{"formula": "dimolybdenum carbide", "sg": "P-31m", "case": "along: 0 0 1", "xc": "r2SCAN meta-GGA", "ideal tensile strength (ITS) [GPa]": 49.4, "strain at ultimate tensile strength (UTS) [%]": 36}
{"formula": "δ-Sb2Te", "case": "along: 0 0 1", "xc": "r²SCAN+D4", "ideal tensile strength (ITS) [GPa]": 1.1, "strain at ultimate tensile strength (UTS) [%]": 16}